Computed values

Calculations on Ac4N2SeO2 (C2/m) with hybrid DFT (HSE06) (remark: doubtful: it includes the strain energy of another functional's geometry) yield an Ac4N2O3–Ac4N2Se3 mixing energy (C2/m endmembers as reference) of 66.04 meV per atom.